{"compound": "Sc₅Si₂Bi", "space_group": "Fmmm, no. 69", "system": "neutral Bi vacancy defect (Vac_Bi), 32-atom supercell", "method": "MS-PBEl", "density of states within about 0.4 eV of the Fermi level [states/eV per atom]": 1.132}
{"compound": "Sn₃Si₄", "space_group": "C2/m, no. 12", "method": "HISS", "density of states within about 0.4 eV of the Fermi level [states/eV per atom]": 0.011}
{"compound": "V₂IrC", "space_group": "P6₃/mmc, no. 194", "system": "neutral Ir vacancy defect (Va_Ir), 32-atom supercell", "method": "PBEsol", "density of states within about 0.4 eV of the Fermi level [states/eV per atom]": 0.676}
{"compound": "V₇Ge", "space_group": "Pm3̄, no. 200", "method": "AM05", "density of states within about 0.4 eV of the Fermi level [states/eV per atom]": 1.061}